Simulation summary

In_6 on H-terminated Si(100)-(2×1), one H per dimer atom, best structure from the search, no reaction with the substrate by HSE06+D3(BJ)//r²SCAN+rVV10 (remark: the same calculation in r2SCAN+rVV10 missed its lab check; a larger cell may hold a lower, longer shape; rests on an intact structure that is metastable against reacting with the surface) => mean adsorption energy per atom relative to free atoms (positive = exothermic) 1.83 eV, fragmentation energy, N → 4 + 2 atoms, both fragments adsorbed 1.34 eV
cluster of 6 Pt atoms on the clean Ti termination of TiN(111), best structure from the search, no reaction with the substrate by PBEsol (remark: the same calculation in r2SCAN+rVV10 missed its lab check; a larger cell may hold a lower, longer shape; the program warned about an electronic state; the slab's magnetism may be an artefact) => mean adsorption energy per atom relative to free atoms (positive = exothermic) 7.54 eV
supported Sn_3 cluster on bare GaN(10-10), best structure from the search, no reaction with the substrate by PBEsol (remark: the same calculation in r2SCAN+rVV10 missed its lab check; the program warned about an electronic state) => mean adsorption energy per atom relative to free atoms (positive = exothermic) 3.45 eV
W_4 cluster on a 1T-PtSe2 monolayer, best structure from the search, no reaction with the substrate by HSE06+D3(BJ)//r²SCAN+rVV10 (remark: the same calculation in r2SCAN+rVV10 missed its lab check; rests on an intact structure that is metastable against reacting with the surface) => mean adsorption energy per atom relative to free atoms (positive = exothermic) 4.58 eV, fragmentation energy, N → 2 + 2 atoms, both fragments adsorbed 4.37 eV
a 4-atom Pt cluster on bare monoclinic HfO2(-111), lowest form found, unreacted with the surface by PBEsol (remark: the same calculation in r2SCAN+rVV10 missed its lab check; the program warned about an electronic state; a cluster changed between flat and heaped in this method) => mean adsorption energy per atom relative to free atoms (positive = exothermic) 4.71 eV
a 3-atom Pt cluster on W(110), lowest form found, unreacted with the surface by PBEsol (remark: the same calculation in r2SCAN+rVV10 missed its lab check; the program warned about an electronic state) => mean adsorption energy per atom relative to free atoms (positive = exothermic) 7.22 eV
a 6-atom Ir cluster on a free monolayer of MoS2, with one top S in 16 missing, lowest form found, unreacted with the surface by HSE06+D3(BJ)//r²SCAN+rVV10 (remark: the same calculation in r2SCAN+rVV10 missed its lab check) => mean adsorption energy per atom relative to free atoms (positive = exothermic) 4.98 eV
Mo6 supported on trimethylsilylated α-cristobalite SiO2(101) with OSiMe3 and OH surface densities of 2.4 and 2.4 nm⁻², respectively, best structure from the search, no reaction with the substrate by HSE06+D3(BJ)//r²SCAN+rVV10 (remark: the same calculation in r2SCAN+rVV10 missed its lab check; may include a change of the surface itself; an atom lies within the surface; rests on an intact structure that is metastable against reacting with the surface) => mean adsorption energy per atom relative to free atoms (positive = exothermic) 2.79 eV, fragmentation energy, N → 4 + 2 atoms, both fragments adsorbed 4.04 eV
supported Pt_6 cluster on bare ZrN(100), best structure from the search, no reaction with the substrate by PBEsol (remark: the same calculation in r2SCAN+rVV10 missed its lab check; a larger cell may hold a lower, longer shape; the program warned about an electronic state) => mean adsorption energy per atom relative to free atoms (positive = exothermic) 5.79 eV
4-atom Pt nanocluster on adsorbate-free beta-Mo2N(001), best structure from the search, no reaction with the substrate by PBEsol (remark: the same calculation in r2SCAN+rVV10 missed its lab check; a much lower form may have been missed; the program warned about an electronic state) => mean adsorption energy per atom relative to free atoms (positive = exothermic) 6.29 eV
Cu_4 on H-terminated Ge(100)-(2×1), one H per dimer atom, best structure from the search, no reaction with the substrate by HSE06+D3(BJ)//r²SCAN+rVV10 (remark: the same calculation in r2SCAN+rVV10 missed its lab check; may include a change of the surface itself; rests on an intact structure that is metastable against reacting with the surface; the flat form isn't level) => mean adsorption energy per atom relative to free atoms (positive = exothermic) 2.21 eV, fragmentation energy, N → 2 + 2 atoms, both fragments adsorbed 0.82 eV
supported Pt_3 cluster on bare MgO(100), best structure from the search, no reaction with the substrate by rev-vdW-DF2 (remark: the same calculation in r2SCAN+rVV10 missed its lab check; the program warned about an electronic state) => mean adsorption energy per atom relative to free atoms (positive = exothermic) 3.60 eV
6-atom tin nucleus on the clean α-Al2O3(0001) surface, best structure from the search, no reaction with the substrate by rev-vdW-DF2 (remark: the same calculation in r2SCAN+rVV10 missed its lab check; the program warned about an electronic state) => mean adsorption energy per atom relative to free atoms (positive = exothermic) 3.04 eV
3-atom Nb nanocluster on ML h-BN, best structure from the search, no reaction with the substrate by rev-vdW-DF2 (remark: the same calculation in r2SCAN+rVV10 missed its lab check; the program warned about an electronic state) => mean adsorption energy per atom relative to free atoms (positive = exothermic) 4.22 eV
Ru_6 cluster on the clean wurtzite ZnO(10-10) surface, best structure from the search, no reaction with the substrate by HSE06+D3(BJ)//r²SCAN+rVV10 (remark: the same calculation in r2SCAN+rVV10 missed its lab check; the program warned about an electronic state) => mean adsorption energy per atom relative to free atoms (positive = exothermic) 3.65 eV
adsorbed Pt cluster of size n = 5 on Ir(111), best structure from the search, no reaction with the substrate by PBEsol (remark: the same calculation in r2SCAN+rVV10 missed its lab check; a larger cell may hold a lower, longer shape; the program warned about an electronic state) => mean adsorption energy per atom relative to free atoms (positive = exothermic) 5.90 eV
Pt_4/graphene, best structure from the search, no reaction with the substrate by PBEsol (remark: the same calculation in r2SCAN+rVV10 missed its lab check; the program warned about an electronic state) => mean adsorption energy per atom relative to free atoms (positive = exothermic) 3.65 eV